Computed values

We ran an optimally tuned hybrid (PBE-based) on LiPSr (#62) and found that its tuned SR EXX fraction is 26.8 % and its WF spread Ω for the orbital used to tune the hybrid is 3.26 Å².

We ran an optimally tuned hybrid (PBE-based) on Na3LuSb2F12 (P3) and found that its tuned SR EXX fraction is 42.2 % and its WF spread Ω for the orbital used to tune the hybrid is 5.62 Å².